Within PBE0-D3(BJ)//ωB97X-D3(BJ), gaseous CuH(acac) (name: (acetylacetonato)hydridocopper) (remark: not checked against measurements) is found to have an IP_vert of 8.77 eV and an adiabatic ionisation potential (AIP) for forming the rearranged cation of 6.47 eV.

Within r2SCAN, a Ga atom (bonded to 4 O; 3.99 Å from the defect) at an O vacancy holding one H (charge +1; as H on metal; the missing O was bonded to 1 In, 1 Ga and 2 Zn; nearest metals Ga at 2.0 Å, Zn at 2.2 Å, Zn at 2.4 Å, In at 3.0 Å and Ga at 3.1 Å) in a-InGaZnO₄ (remark: such values missed their lab check; a learned potential made the glass) is found to have a ⁷¹Ga quadrupolar coupling constant C_Q of -14.6 MHz and a η_Q of 0.75.

the gas-phase dissociative ionization e⁻ + SnMe3(OCH2CF3) → SnMe3⁺ + OCH2CF3 + 2 e⁻ was studied in ωB97M-V//ωB97X-D3(BJ) (remark: not checked against measurements), where its thermodynamic energy threshold E_thr at 0 K equals 10.06 eV.

H₂O adsorbed on β-Si₃N₄(0001) carrying 6.0 Cl atoms and 6.0 NH groups per square nanometre (coverage 0.67 per nm², reacted: split into OH (on Si) and HCl (with Cl from the surface, unbound), 1 O-H bond opened) was studied in r²SCAN+rVV10 (remark: not checked against measurements; other products may be lower), where its reactive adsorption energy relative to the gas-phase molecule (negative = exothermic) equals -0.53 eV.

the unimolecular decomposition IrO₂Cl₂⁻ → O + IrOCl₂⁻ in vacuum was studied in ωB97M-V//ωB97X-D3(BJ) (remark: not checked against measurements; unsure, as CCSD(T) disagrees), where its E_diss at 0 K equals 4.29 eV.

Co_3 cluster on the clean m-HfO₂(1̄11) surface (most stable cluster geometry obtained, surface reaction not included) was studied in r²SCAN+rVV10 (remark: this method missed its lab check), where its cohesive energy per atom of the adsorbed cluster, including its bonding to the surface, vs. free atoms (positive = bound) equals 2.98 eV.

Within rev-vdW-DF2//r²SCAN+rVV10, acetylacetone (enol) adsorbed on bare rutile SnO2(110) (molecularly adsorbed at 0.78 per nm²) (remark: depends on the slab's thickness; at best metastable, as a reacted form is lower in r2SCAN+rVV10) is found to have an adsorption energy E_ads (negative = exothermic) of -1.74 eV.

tetragonal (P42/nmc) ZrO2 with La on 12.5% of the cation sites and F on 6.25% of the anion sites (stress-free, one quasi-random Zr28La4O60F4 cell) was studied in r²SCAN+rVV10 (remark: the tetragonal cell is distorted, and is tetragonal only on average), where its Bader charge of La (average) equals 2.17 e, its Bader charge of Zr (average) equals 2.69 e, its Bader charge of F (average) equals -0.81 e and its Bader charge of O (average) equals -1.35 e.

The B step (close-packed, with a triangular microfacet) on the (111) surface of CoSi2 (fluorite structure, unreconstructed, terrace ending in a whole Si-Co-Si layer, one layer high, from the vicinal (553) surface with terraces 14.1 Å wide, third lowest-energy edge termination in PBEsol at midway chemical potentials, whose least coordinated atom is Co with 4 neighbours, with 1 fewer Si atom per period than the crystal and its terraces would have) was studied in r²SCAN+rVV10 on rescaled PBEsol geometries (remark: run without spin, though a magnetic state lies lower; such dipoles came out smaller than the few measured ones), where its step dipole per period along the edge (positive values lower the work function) equals 0.579 D.

Within scalar-relativistic r²SCAN, a neutral Se atom interacting with a neutral Te atom in vacuum (lowest state identified, spin-unrestricted SCF) is found to have a ⟨S²⟩(R = 2.2 Å) of 2.01.

Within ωB97M-V//ωB97X-D3(BJ), the gas-phase dissociation Sn(CH2tBu)Cl3⁻ → Sn(CH2tBu)Cl2 + Cl⁻ (remark: not checked against measurements) is found to have an E_diss at 0 K of 1.90 eV.

Within ωB97M-V//ωB97X-D3(BJ), gaseous Ir(C4H6)⁻ (singlet, anion of: (butadiene)iridium) is found to have an electronic energy difference (triplet minus singlet) of 0.27 eV.